Calculated properties

Within PBEsol, Sr2Pd2Ga [Fdd2] is found to have a lattice constant a of 10.13 angstrom, a b-axis length of 15.77 angstrom, a c-axis length of 5.893 angstrom, a density of 6.460 g/cc, an average nearest-neighbor distance ⟨dNN⟩ of 2.770 angstrom and a shortest interatomic contact of 2.534 angstrom.
Sn incorporated on the Al sublattice (Sn_{Al}) (site 2 of 2) in Al2B3As3Sb2 [C2] (1 of 10 replaced) was studied in PET-OMat-S (machine-learned potential), where its ΔE_sub equals 1.46 eV.